First-principles data

compound & space group & theory & remark & energy relative to the composition-weighted average of SeO$_{2}$ and TeO$_{2}$ in their Pmc21 forms [meV atom⁻¹] \\
\hline
TeSe3O8 & Pm & HSE06+D3(BJ) & doubtful: the cell and its end members may not have kept one structure & -0.120 \\
Te$_{3}$SeO$_{8}$ & Pm, no. 6 & HSE06+D3(BJ) & doubtful: the cell and its end members may not have kept one structure & 0.912 \\